Computed values

According to LDA on r2SCAN+rVV10 geometries, I41/amd TiO$_{2}$ (anatase) as a freestanding (001) slab 3 cation layers thick (no adsorbates) (remark: not checked against measurements; these methods wrongly put other TiO2 phases below rutile) has an E − E$_{bulk}$(rutile, P42/mnm) of 752.3 meV per cation and an energy of the parent bulk crystal relative to bulk rutile (P42/mnm) of -35.8 meV per cation.